DFT results

| compound | case | theory | remark | classical barrier to electron trapping by the defect in charge state +1, from configuration-coordinate curves [eV] | Marcus-theory energy barrier to electron capture, initial charge +1 [eV] |
|---|---|---|---|---|---|
| monoclinic hafnium oxide | interstitial Co, N↑ − N↓ equivalent to 2 μB at q = +1 and 1 μB at q = 0, higher-lying local minimum at q = +1 | DD-r²SCAN | such barriers missed their lab check, and real ones can be far lower | 0.00 | 0.00 |